{"formula": "F-terminated α-quartz SiO2(0001) (9.7 F/nm²)", "case": "etch step (*O)SiF3 + H(g) → *O• + SiHF3(g) (H• breaking the last Si-O back bond, from the Si side; once the site has reacted with 1 HF), 1.44 nm² cell", "xc": "HSE06-D3(BJ)//r²SCAN+rVV10", "remark": "one edge is a state of the slab's back", "computed electronic gap of the starting thin slab model, counting surface states [eV]": 7.74, "vacuum-referenced highest occupied eigenvalue of the slab prior to the step [eV]": -10.19, "pre-reaction lowest unoccupied energy level of the slab with respect to vacuum [eV]": -2.46, "computed gap between the highest occupied and lowest unoccupied levels of the thin slab, surface states included, after the step and loss of any gaseous product [eV]": 3.61, "vacuum-referenced energy of the slab's highest occupied state after reaction and desorption of any volatile product [eV]": -9.99, "vacuum-referenced energy of the slab's lowest unoccupied state after reaction and desorption of any volatile product [eV]": -6.38}